DFT results

compound & case & measured & functional & computed band gap [eV] \\
\hline
Y2C electride & +1.6% isotropic strain within the (0001) plane & unstrained Y2C (R-3m): band gap 0 eV (metallic, no gap) & LDA & 0.00 \\